DFT results

[DFT (r2SCAN)] RbSr4BiCu2O8 in P-1: mean surface energy of the equilibrium shape = 0.25 J/m², share of the equilibrium shape on its main form of face = 75 %, flatness of the equilibrium shape = 5.1, elongation of the equilibrium shape = 1.2, sphericity of the equilibrium shape = 0.57, formation energy of a 5 nm particle = -2.015 eV per atom
[DFT (r2SCAN)] Y17Zr2N21 in P4/mmm: mean surface energy of the equilibrium shape = 0.59 J/m², share of the equilibrium shape on its main form of face = 63 %, flatness of the equilibrium shape = 3.5, sphericity of the equilibrium shape = 0.67, formation energy of a 5 nm particle = -1.736 eV per atom
[DFT (r2SCAN)] InSi18As6 in P-31m: mean surface energy of the equilibrium shape = 0.24 J/m², share of the equilibrium shape on its main form of face = 80 %, flatness of the equilibrium shape = 7.5, elongation of the equilibrium shape = 1, sphericity of the equilibrium shape = 0.50, formation energy of a 5 nm particle = 0.078 eV per atom
[DFT (r2SCAN)] TlVO3 in Pbcm: mean surface energy of the equilibrium shape = 0.25 J/m², flatness of the equilibrium shape = 1.23, elongation of the equilibrium shape = 1.6, formation energy of a 5 nm particle = -2.065 eV per atom
[DFT (r2SCAN)] ZnF2 in Pnma: mean surface energy of the equilibrium shape = 0.51 J/m², share of the equilibrium shape on its main form of face = 26 %, flatness of the equilibrium shape = 1.18, elongation of the equilibrium shape = 1.17, sphericity of the equilibrium shape = 0.93, formation energy of a 5 nm particle = -2.497 eV per atom
[DFT (r2SCAN)] Na2GeO3 in Cmc21: mean surface energy of the equilibrium shape = 0.71 J/m², share of the equilibrium shape on its main form of face = 43 %, flatness of the equilibrium shape = 1.68
[DFT (r2SCAN)] GaZr2TaO8 in I-4: mean surface energy of the equilibrium shape = 1.45 J/m², flatness of the equilibrium shape = 1.08, elongation of the equilibrium shape = 1, sphericity of the equilibrium shape = 0.95, formation energy of a 5 nm particle = -3.071 eV per atom
[r2SCAN+rVV10] Cs2Ga7Te in P63mc: mean surface energy of the equilibrium shape = 0.28 J/m², share of the equilibrium shape on its main form of face = 65 %, flatness of the equilibrium shape = 3.52, elongation of the equilibrium shape = 1, formation energy of a 5 nm particle = -0.305 eV per atom
[DFT (r2SCAN)] Li2CoN in P4/mmm: mean surface energy of the equilibrium shape = 0.88 J/m², share of the equilibrium shape on its main form of face = 60 %, flatness of the equilibrium shape = 1, elongation of the equilibrium shape = 1.68, sphericity of the equilibrium shape = 0.87, formation energy of a 5 nm particle = -0.236 eV per atom
[DFT (r2SCAN)] LiZr3Al2N in Fd-3m: mean surface energy of the equilibrium shape = 1.64 J/m², share of the equilibrium shape on its main form of face = 60 %, flatness of the equilibrium shape = 1, elongation of the equilibrium shape = 1, sphericity of the equilibrium shape = 0.95, formation energy of a 5 nm particle = -0.617 eV per atom
[DFT (r2SCAN)] BaBe13 in Fm-3c, face: (1 0 0): mean surface energy of the equilibrium shape = 1.43 J/m², share of the equilibrium shape on its main form of face = 68 %, flatness of the equilibrium shape = 1, elongation of the equilibrium shape = 1, sphericity of the equilibrium shape = 0.90, formation energy of a 5 nm particle = 0.162 eV per atom
[r2SCAN+rVV10] KSr2Ni5Ge5 in P4/nmm: mean surface energy of the equilibrium shape = 0.31 J/m², share of the equilibrium shape on its main form of face = 81 %, flatness of the equilibrium shape = 8.77, elongation of the equilibrium shape = 1
[r2SCAN+rVV10] NaLiAl2Te4 in I-42m, face: (0 0 1) (remark: with most of the surface rearranged): mean surface energy of the equilibrium shape = 0.35 J/m², share of the equilibrium shape on its main form of face = 38 %, flatness of the equilibrium shape = 1, elongation of the equilibrium shape = 1.01, sphericity of the equilibrium shape = 0.93, formation energy of a 5 nm particle = -0.671 eV per atom
[DFT (r2SCAN)] ScTi3Sn7SbO16 in C2/m: mean surface energy of the equilibrium shape = 0.42 J/m², share of the equilibrium shape on its main form of face = 24 %, flatness of the equilibrium shape = 1.07, elongation of the equilibrium shape = 2.19, sphericity of the equilibrium shape = 0.85, formation energy of a 5 nm particle = -2.163 eV per atom
[r2SCAN+rVV10] HfTi2O6 in C2/m: mean surface energy of the equilibrium shape = 0.94 J/m², share of the equilibrium shape on its main form of face = 39 %, flatness of the equilibrium shape = 1.12, elongation of the equilibrium shape = 1.22, sphericity of the equilibrium shape = 0.86, formation energy of a 5 nm particle = -3.354 eV per atom
[r2SCAN+rVV10] Bi4Ge3O12 in I-43d: mean surface energy of the equilibrium shape = 0.94 J/m², flatness of the equilibrium shape = 1, elongation of the equilibrium shape = 1, sphericity of the equilibrium shape = 0.91, formation energy of a 5 nm particle = -1.535 eV per atom
[r2SCAN+rVV10] Y2Si2O7 in C2: mean surface energy of the equilibrium shape = 0.78 J/m², share of the equilibrium shape on its main form of face = 55 %, formation energy of a 5 nm particle = -3.385 eV per atom
[r2SCAN+rVV10] Li5Ga2C12 in P-3m1: mean surface energy of the equilibrium shape = 0.50 J/m², share of the equilibrium shape on its main form of face = 84 %, flatness of the equilibrium shape = 9.76, elongation of the equilibrium shape = 1, sphericity of the equilibrium shape = 0.44
[DFT (r2SCAN)] Si6N7 in P6/m: mean surface energy of the equilibrium shape = 1.04 J/m², share of the equilibrium shape on its main form of face = 78 %, flatness of the equilibrium shape = 1, elongation of the equilibrium shape = 2.6, sphericity of the equilibrium shape = 0.82, formation energy of a 5 nm particle = -0.877 eV per atom
[r2SCAN+rVV10] Na8Ag3Cd in P422: mean surface energy of the equilibrium shape = 0.43 J/m², share of the equilibrium shape on its main form of face = 33 %, flatness of the equilibrium shape = 1, elongation of the equilibrium shape = 1.04, sphericity of the equilibrium shape = 0.97, formation energy of a 5 nm particle = 0.098 eV per atom
[r2SCAN+rVV10] CsNi27Ge9Te18 in P-6m2: mean surface energy of the equilibrium shape = 0.22 J/m², share of the equilibrium shape on its main form of face = 75 %, flatness of the equilibrium shape = 7.3, elongation of the equilibrium shape = 1, sphericity of the equilibrium shape = 0.53, formation energy of a 5 nm particle = -0.170 eV per atom
[DFT (r2SCAN)] Al in P4132: mean surface energy of the equilibrium shape = 0.91 J/m², flatness of the equilibrium shape = 1, elongation of the equilibrium shape = 1, sphericity of the equilibrium shape = 0.99, formation energy of a 5 nm particle = 0.191 eV per atom; vs measured: Al (Fm-3m): mean surface energy 0.98 J/m² (crystal-vapor)
[DFT (r2SCAN)] Tl2HfO3 in P21/m: mean surface energy of the equilibrium shape = 0.26 J/m², share of the equilibrium shape on its main form of face = 41 %, flatness of the equilibrium shape = 1.27, elongation of the equilibrium shape = 1.97, formation energy of a 5 nm particle = -2.123 eV per atom
[DFT (r2SCAN)] CaTi2O5 in Cmcm: mean surface energy of the equilibrium shape = 0.84 J/m², share of the equilibrium shape on its main form of face = 31 %, flatness of the equilibrium shape = 1.03, elongation of the equilibrium shape = 1.02, sphericity of the equilibrium shape = 0.92, formation energy of a 5 nm particle = -3.249 eV per atom
[r2SCAN+rVV10] Cs2CuSc3Se6 in P321: mean surface energy of the equilibrium shape = 0.37 J/m², share of the equilibrium shape on its main form of face = 47 %, flatness of the equilibrium shape = 1.99, elongation of the equilibrium shape = 1, sphericity of the equilibrium shape = 0.85, formation energy of a 5 nm particle = -1.552 eV per atom
[DFT (r2SCAN)] Ti9Ge2N8 in P63/mmc: mean surface energy of the equilibrium shape = 1.68 J/m², share of the equilibrium shape on its main form of face = 55 %, flatness of the equilibrium shape = 1.97, elongation of the equilibrium shape = 1, sphericity of the equilibrium shape = 0.84, formation energy of a 5 nm particle = -1.520 eV per atom
[r2SCAN+rVV10] Sr5Pt2Ag2Sb4Cl2 in R-3m: mean surface energy of the equilibrium shape = 0.42 J/m², share of the equilibrium shape on its main form of face = 66 %, flatness of the equilibrium shape = 3.54, elongation of the equilibrium shape = 1, sphericity of the equilibrium shape = 0.70, formation energy of a 5 nm particle = -1.199 eV per atom
[DFT (r2SCAN)] CsTa2O5F in I-4m2: mean surface energy of the equilibrium shape = 0.90 J/m², flatness of the equilibrium shape = 1, elongation of the equilibrium shape = 1.07, sphericity of the equilibrium shape = 0.94, formation energy of a 5 nm particle = -3.014 eV per atom
[r2SCAN+D4] 1T-SiTe2 in P-3m1: mean surface energy of the equilibrium shape = 0.13 J/m², share of the equilibrium shape on its main form of face = 60 %, flatness of the equilibrium shape = 1, elongation of the equilibrium shape = 1.03, sphericity of the equilibrium shape = 0.89, formation energy of a 5 nm particle = 0.075 eV per atom
[DFT (r2SCAN)] Sc2Se2S in Fddd: mean surface energy of the equilibrium shape = 0.51 J/m², share of the equilibrium shape on its main form of face = 40 %, flatness of the equilibrium shape = 1.13, elongation of the equilibrium shape = 1.08, sphericity of the equilibrium shape = 0.87, formation energy of a 5 nm particle = -1.938 eV per atom
[DFT (r2SCAN)] NaMn4Ge2 in P4/nmm: mean surface energy of the equilibrium shape = 0.54 J/m², share of the equilibrium shape on its main form of face = 67 %, elongation of the equilibrium shape = 1
[DFT (r2SCAN)] CaIrO3 in C2/m: mean surface energy of the equilibrium shape = 1.08 J/m², share of the equilibrium shape on its main form of face = 38 %, flatness of the equilibrium shape = 1.22, elongation of the equilibrium shape = 1.05, sphericity of the equilibrium shape = 0.87, formation energy of a 5 nm particle = -1.676 eV per atom